{"formula": "gas-phase protonolysis TS for SnCl3F + HF → SnCl2F2 + HCl", "case": "S = 0 pathway", "xc": "ωB97X-D3(BJ)", "forming H–Cl bond length [Å]": 1.50, "Mayer bond order of the forming H-Cl bond": 0.56}
{"formula": "gas-phase protonolysis TS for Zr(CH3O)2Cl2 + CH3OH → Zr(CH3O)3Cl + HCl", "case": "S = 0 pathway", "xc": "ωB97X-D3(BJ)", "forming H–Cl bond length [Å]": 1.36, "Mayer bond order of the forming H-Cl bond": 0.78}
{"formula": "gas-phase protonolysis TS for RuCl4 + N2H4 → Ru(NH2NH)Cl3 + HCl", "case": "via the spin-triplet route", "xc": "ωB97X-D3(BJ)", "forming H–Cl bond length [Å]": 1.40, "Mayer bond order of the forming H-Cl bond": 0.74}
{"formula": "prereaction complex for gas-phase formation of Ta(CH3)3(NH2)2 and HCl from Ta(CH3)3(NH2)Cl and NH3 by protonolysis", "case": "in the singlet electronic state", "xc": "ωB97X-D3(BJ)", "r_H–Cl (bond formed during the reaction) [Å]": 2.95, "MBO of the H–Cl bond that forms in the reaction": 0.00}
{"formula": "gas-phase protonolysis TS for RhCl3 + CH3SH → Rh(CH3S)Cl2 + HCl", "case": "via the spin-triplet route", "xc": "ωB97X-D3(BJ)", "forming H–Cl bond length [Å]": 1.42, "Mayer bond order of the forming H-Cl bond": 0.65}
{"formula": "product complex for the gas-phase protonolysis reaction TaH3Cl2 + H2 → TaH4Cl + HCl", "case": "in the singlet electronic state", "xc": "ωB97X-D3(BJ)", "r_H–Cl (bond formed during the reaction) [Å]": 1.29, "MBO of the H–Cl bond that forms in the reaction": 0.94}
{"formula": "TS for the gas-phase reaction of MoCl5 with SiH3OH to give Mo(OSiH3)Cl4 and HCl", "case": "doublet path; second reactant: a molecular model of a lone silanol, in its smallest model; surface modeled: silica", "xc": "ωB97X-D3(BJ)", "forming H–Cl bond length [Å]": 1.48, "Mayer bond order of the forming H-Cl bond": 0.60}